DFT results

crystal; system; theory; remark; result
gaseous W(O)Me⁻; triplet, anion of: methyloxotungsten; ωB97X-D3(BJ); -; "W-O distance 1.715 Å; W-C distance 2.162 Å; C-W-O angle 131 degrees"
gaseous WOF4(CO); -; PBE0-D3(BJ); -; "W-O distance (centre to ligand) 1.667 Å; W-F distance (centre to ligand) 1.851 Å; W-C distance (centre to ligand) 2.705 Å; intrinsic atomic orbital charge on the central W 2.24 e; Bader charge on the central W 3.29 e"
gaseous WOBr4; name: tetrabromooxotungsten; ωB97X-D3(BJ); -; "W-O distance 1.659 Å; W-Br distance (center to ligand) 2.431 Å; smallest Br-W-Br angle 87 degrees; largest Br-W-Br angle 152 degrees; Br-W-O angle 104 degrees"
gaseous WO2F; name: fluorodioxotungsten; ωB97X-D3(BJ); -; "W-O distance (center to ligand) 1.697 Å; W-F distance 1.873 Å; F-W-O angle 120 degrees; O-W-O angle 111 degrees"
gaseous WOF2; name: difluorooxotungsten; ωB97X-D3(BJ); -; "W-O distance 1.669 Å; W-F distance (center to ligand) 1.839 Å; F-W-F angle 132 degrees; F-W-O angle 114 degrees"
transition state of the gas-phase oxygen transfer WO2Cl2 + CO → WOCl2 + CO2; S = 0 pathway; ωB97X-D3(BJ); -; "W-O distance (breaking bond) 1.83 Å; W-O Mayer bond order (breaking bond) 1.35; C-O distance (forming bond) 1.65 Å; C-O Mayer bond order (forming bond) 0.47"
first transition state in the aqueous cleavage of the W-O bond of WO2(OH)-OWO2OH (a cluster model of WO3) by HO2⁻ (keeping its O-O bond); "3 further explicit waters, etchant at 1 mol/L, a path on which the metal first binds the new group; at this point: W-O forms"; B3LYP-D4/C-PCM; the vibrations don't confirm a saddle; "W-O distance (bond to the leaving group) 1.880 Å; magnitude of the imaginary frequency 29 cm-1; W-O distance (forming bond) 3.381 Å; angle between the forming bond and the bond to the leaving group 72 degrees"
gaseous WOCl4(AsH3)⁺; doublet, in loosely held pieces, cation of: (arsine)tetrachlorooxotungsten; ωB97X-D3(BJ); DFT may falsely share the charge between the ion's pieces; "W-O distance 1.655 Å; shortest W-Cl distance 2.220 Å; W-As distance 4.140 Å"